First-principles data

barium nickel oxide (Ba3NiO4) (R-3c), +2% uniaxial deformation along [0001]
functional: WC
highest spin moment of any atom: 1.248 Bohr magnetons

Cr-Pt-In compound CrPt2In (P4/mmm), +2.4% isotropic strain within the (001) plane
functional: SCAN
highest spin moment of any atom: 3.748 Bohr magnetons

CrAsSe4 (C2/m), collinear up-up-down state
functional: MVS
highest spin moment of any atom: 2.903 Bohr magnetons

iron antimonate (I41md), +2.4% isotropic strain within the (001) plane
functional: r²SCAN+rVV10
remark: doubtful: the result may have an error that comes from the set-up or the analysis
highest spin moment of any atom: 4.025 Bohr magnetons

MoVS2Se2 (P-6m2)
functional: HSEsol
highest spin moment of any atom: 1.163 Bohr magnetons

scandium titanium telluride (Sc4TiTe3) (Pm-3m)
functional: HSE06
remark: doubtful
highest spin moment of any atom: 1.515 Bohr magnetons

ytterbium iron oxide (YbFe2O4) (R-3m)
functional: PBEsol
highest spin moment of any atom: 3.088 Bohr magnetons

Cs2Li2RhO4 (Immm), +3% biaxial strain in the (001) plane
functional: SCAN+rVV10
highest spin moment of any atom: 0.536 Bohr magnetons

MgCoCl3I (P1)
functional: PBEsol
highest spin moment of any atom: 2.344 Bohr magnetons

Ba3FeTa2O9 (P-3m1), +3% biaxial strain in the (0001) plane
functional: r²SCAN
remark: doubtful: the cells may be in different spin or electronic states, so their differences needn't come from the stated change
highest spin moment of any atom: 3.636 Bohr magnetons
strain energy: 10.73 meV/atom
direction-averaged in-plane stress σip (positive for tension): 7.020 GPa

manganese iron sulfide (MnFe3S4) (P-42m), at the lattice parameters of MnFe3Se4
functional: HSE06
highest spin moment of any atom: 4.152 Bohr magnetons

CuAs2O6 (P-1), uniaxially strained by -2.4% along [010], zero transverse strain
functional: CAM-B3LYP
highest spin moment of any atom: 0.728 Bohr magnetons